{"formula": "Ni2MnSi", "sg": "Fm-3m, #225", "xc": "r²SCAN", "computed electronic band gap [eV]": 0.00}
{"formula": "calcium niobium oxynitride", "sg": "Pmc2_1, #26", "xc": "r²SCAN", "magnetization M [Bohr magnetons per atom]": 0.00}